Task: estimate the AM05 result for trigonal Al3B3As4Sb2 (space group P3m1).
Answer: volume 19.8 Å^3/atom

Task: estimate the HSE06 result for ZrWAg (space group P4/nmm).
Answer: volume 18.2 Å^3/atom

Q: What does r2SCAN+D3(BJ) give for monoclinic Hf2PtSe3STe2 (space group Cm)?
A: The ρ is 7.864 g/cc, the mean NN distance is 2.579 Å, the lattice parameter a is 19.03 Å, the lattice constant b is 3.788 Å, the c-axis lattice parameter is 6.310 Å and the angle between the a and c axes of the conventional cell is 91.80 deg.

Q: What does HISS give for RhAu2Zn3 (space group P4/mmm)?
A: The calculated bandgap is 0.00 eV.

Q: What does PBEsol give for orthorhombic BaPb2F6 (space group Immm)?
A: The static dielectric constant is 24.9.

Task: estimate the MACE-MPA-0 (machine-learned potential) result for tetragonal La2EuCaMg2 (space group I4/mmm).
Answer: frequency of the lowest Γ-point optical mode (negative values denote imaginary frequencies) 50.35 1/cm

Q: What does PBEsol give for hexagonal HfCuGa (space group P-6m2)?
A: The resistivity ρ at 300 K is 23.2 μΩ·cm.

Q: What does r2SCAN+rVV10 give for orthorhombic B4P3N (space group Imm2) (under biaxial strain of +2% in the (010) plane)?
A: The longest B bond length in the first coordination shell is 1.848 Å and the strain along the (010) plane normal is 0.198 %.

Task: estimate the LDA result for orthorhombic ZrNbV2N4 (space group Pmm2) (remark: doubtful: it includes the strain energy of another functional's geometry).
Answer: enthalpy of formation -1.57 eV per atom

Task: estimate the PBEsol result for tetragonal HfSc3Ga4Sb4 (space group I4mm).
Answer: average DOS within approximately ±0.4 eV of the Fermi level 0.439 states/eV per atom

Q: What does PET-OMat-S (machine-learned potential) give for tetragonal LaGaSiN (space group P4/nmm)?
A: The enthalpy of formation is -0.69 eV per atom.

Task: estimate the PBEsol+SOC result for BeMn2O3 (space group Imm2) (remark: not the ground state).
Answer: largest single-site spin moment (m_max) 4.359 μ_B and maximum absolute site-resolved orbital moment m_orb 0.001 μ_B

Q: What does PBEsol give for ZnGeO3 (space group Amm2)?
A: The volume is 14.3 Å^3/atom.

Q: What does r2SCAN give for orthorhombic ordered Ga0.75Al0.25N (space group Amm2) (-1.5% uniaxial strain parallel to [001])?
A: The total energy per atom referenced to zero strain is 1.430 meV per atom and the applied uniaxial stress (σ > 0 for tension) is -2.560 GPa.

Task: estimate the WC result for trigonal Mg2Zn2S3Te (space group P3m1).
Answer: frequency of the lowest Γ-point optical mode (negative values denote imaginary frequencies) 36.26 1/cm

Task: estimate the PET-OMat-S (machine-learned potential) result for Sr5MgS6 (space group C2/m) (+1.2% uniaxial strain along [010]) (remark: without LO-TO splitting).
Answer: highest Γ-point phonon frequency 255 1/cm

Q: What does LDA give for monoclinic MgAu2SiSSe3 (space group Cm) (remark: doubtful: the gap is so narrow that the bands may be inverted)?
A: The average electron effective mass is 0.19 m₀.

Task: estimate the SevenNet-0 (machine-learned potential) result for tetragonal Nb2VSi2 (space group P4/mbm).
Answer: single-crystal elastic constant C44 70.11 GPa, isotropic Poisson ratio (VRH) 0.384, longitudinal sound velocity vl (polycrystalline) 6.041 km s⁻¹, polycrystalline shear wave velocity 2.621 km s⁻¹ and Debye characteristic temperature from elastic data 356.2 K

Task: estimate the PBEsol result for titanium nitride (TiN).
Answer: resistivity ρ at 300 K 14.1 μΩ·cm
As measured, it has a resistivity of 25 μΩ cm (bulk).

Q: What does PBEsol give for tetragonal YNb2Al4 (space group I4/mmm)?
A: The resistivity ρ at 300 K is 31.6 μΩ·cm.

Q: What does r2SCAN give for tetragonal Cd2PtAg (space group P4/mmm)?
A: The ρ is 12.31 g/cc, the mean NN distance is 2.859 Å, the lattice parameter a is 4.850 Å, the c-axis lattice parameter is 3.027 Å and the average Cd-site bond length (14 nearest neighbors) is 3.046 Å.

Task: estimate the r2SCAN result for tetragonal Li2PbGeS4 (space group I-42m).
Answer: ω_max(Γ) of the simulation cell 390.8 1/cm

Q: What does SCAN+rVV10 give for Zr3TaC4 (space group Cmmm)?
A: The average DOS within approximately ±0.2 eV of the Fermi level is 0.196 states/eV per atom.

Q: What does PBEsol give for tetragonal LaBi2O4Br (space group P4/mmm)?
A: The static dielectric constant is 31.4.

Task: estimate the vdW-DF-cx result for NaInO2 (space group P63/mmc).
Answer: calculated bandgap 1.86 eV
When NaInO2 (layered structure) is measured, the band gap is 3.9 eV.

Q: What does MACE-MPA-0 (machine-learned potential) give for hexagonal HfZrCGe (space group P-6m2)?
A: The single-crystal elastic constant C44 is 103.2 GPa, the isotropic Poisson ratio (VRH) is 0.273, the longitudinal sound velocity vl (polycrystalline) is 5.556 km s⁻¹, the polycrystalline shear wave velocity is 3.107 km s⁻¹ and the Debye characteristic temperature from elastic data is 406.7 K.

Task: estimate the PBEsol result for monoclinic Sc2Te2O6ClF (space group Pm).
Answer: hole conductivity effective mass (directional harmonic mean) 2.673 m₀, modulus of rigidity (Hill average) 16.86 GPa, modulus of elasticity (Hill average) 44.33 GPa, isotropic Poisson ratio (VRH) 0.315 and longitudinal sound velocity vl (polycrystalline) 3.948 km s⁻¹

Q: What does LDA (VWN) give for hexagonal YCuSi (space group P-62m)?
A: The average DOS within approximately ±0.2 eV of the Fermi level is 0.160 states/eV per atom.

Q: What does vdW-DF-cx give for tetragonal LaYGeMoO8 (space group I-4)?
A: The calculated bandgap is 2.30 eV.

Q: What does HSE06+BSE give for trigonal AcScTeO6 (space group P312) (uniaxial strain ∥ [0001]: +2%, transverse dimensions constant)?
A: The 589 nm refractive index with excitonic contributions included is 2.010.

Task: estimate the SevenNet-l3i5 (machine-learned potential) result for monoclinic copper zinc silicon sulfide (Cu2ZnSiS4) (space group Pc) (under biaxial strain of -1.2% in the (100) plane).
Answer: total energy per atom referenced to zero strain 1.875 meV per atom and half-trace of the in-plane stress tensor (compression negative) -1.371 GPa

Q: What does r2SCAN+SOC give for orthorhombic ScAgAl (space group Amm2)?
A: The volume is 18.8 Å^3/atom.